Simulation summary

GGA-PBEsol run on 18R-zinc sulfide, +0.5% [0001] uniaxial strain finished: mean transverse strain = -0.124 %
GGA-PBE run on Cs2SnGeI6 [P4/m], -1% uniaxial strain along [001] finished: mean transverse strain = 0.277 %
GGA-PBEsol run on hexagonal C3InNb4 [P6_3/mmc], -1.6% [0001] uniaxial strain finished: mean transverse strain = 0.368 %
GGA-PBEsol run on hexagonal GeMnRh [P-62m], -2% [1-100] uniaxial strain finished: mean transverse strain = 0.826 %
GGA-PBEsol run on 4H-gold [P6_3/mmc], -0.75% [0001] uniaxial strain finished: mean transverse strain = 0.332 %
GGA-PBE run on tetragonal O4TiV [I-4m2], -1% [001] uniaxial strain finished: mean transverse strain = 0.278 %
DFT-LDA run on trigonal C4Si3Ti [P3m1], -1.5% [11-20] uniaxial strain finished: mean transverse strain = 0.307 %
GGA-PBEsol run on tetragonal Pd6ScTa [P4/mmm], +1.5% [001] uniaxial strain finished: mean transverse strain = -0.465 %
GGA-PBEsol run on tetragonal Cu2O4Si [I4_1/amd], +1.5% [001] uniaxial strain (remark: doubtful) finished: mean transverse strain = -0.212 %
r2SCAN meta-GGA run on Ba2FeTaO6 [P4/mmm], -4.5% uniaxial strain along [110] (remark: not the ground state) finished: mean transverse strain = 1.500 %
GGA-PBE run on trigonal CN3Ti3W [P3m1], +1% [11-20] uniaxial strain finished: mean transverse strain = -0.191 %
GGA-PBE run on tetragonal Co2Fe2Ni3Pt [P4mm], -1% [001] uniaxial strain finished: mean transverse strain = 0.374 %
GGA-PBEsol run on trigonal ordered Mg0.375Cd0.625 [P3m1], -1.5% [1-100] uniaxial strain finished: mean transverse strain = 0.664 %
GGA-PBEsol run on tetragonal O8SnTi2Zr [I-4], -1.2% [001] uniaxial strain finished: mean transverse strain = 0.247 %
GGA-PBEsol run on InGaMgO4 [R3m], +1% uniaxial strain along [0001] finished: mean transverse strain = -0.294 %
GGA-PBE run on tetragonal IScSe2Sn [I-4m2], +1% [001] uniaxial strain finished: mean transverse strain = -0.301 %
GGA-PBE run on trigonal CdMn2Te3 [P3m1], +2% [0001] uniaxial strain finished: mean transverse strain = -0.679 %
GGA-PBE run on tetragonal Al5Cu2Ni3 [P4/mmm], -3% [110] uniaxial strain finished: mean transverse strain = 0.987 %
GGA-PBE run on tetragonal CuIn4 [I4/mmm], +1% [001] uniaxial strain finished: mean transverse strain = -0.339 %
GGA-PBEsol run on rhombohedral cadmium tin phosphide [R3m], -1.6% [1-100] uniaxial strain finished: mean transverse strain = 0.602 %
PBE+D3(BJ) run on trigonal ordered SnS1.75Se0.25 [P3m1], +3% [0001] uniaxial strain finished: mean transverse strain = -0.199 %
GGA-PBEsol run on trigonal Co2Cu2Ni [P3m1], -1.5% [0001] uniaxial strain finished: mean transverse strain = 0.361 %
rev-vdW-DF2 run on trigonal Ge2SbTe5V [P3m1], -0.5% [11-20] uniaxial strain finished: mean transverse strain = 0.153 %
GGA-PBEsol run on tetragonal CrB [I41/amd], -0.5% uniaxial strain along [100] (remark: doubtful) finished: mean transverse strain = 0.118 %
r2SCAN meta-GGA run on SnSi7 [P3m1], +3.6% uniaxial strain along [0001] finished: mean transverse strain = -0.485 %
GGA-PBEsol run on trigonal Al3As2Sb [P3m1], +1.5% [1-100] uniaxial strain finished: mean transverse strain = -0.369 %
GGA-PBE run on tetragonal BaO6PbSn2 [P4/mmm], -1% [110] uniaxial strain finished: mean transverse strain = 0.253 %
GGA-PBEsol run on rhombohedral ordered Mg0.5Zn0.5O [R-3m], -3% [0001] uniaxial strain finished: mean transverse strain = 0.762 %
GGA-PBEsol run on NiAs-type SnCu [P63/mmc], -4.5% uniaxial strain along [0001] finished: mean transverse strain = 1.087 %
PBE+D3(BJ) run on trigonal PtSe4Zr [P-3m1], -2% [11-20] uniaxial strain finished: mean transverse strain = 0.531 %
GGA-PBE run on wurtzite Si0.5Ge0.5, -1% [1-100] uniaxial strain finished: mean transverse strain = 0.172 %
GGA-PBEsol run on trigonal AlGaInSb3 [P3m1], +1.5% [1-100] uniaxial strain finished: mean transverse strain = -0.397 %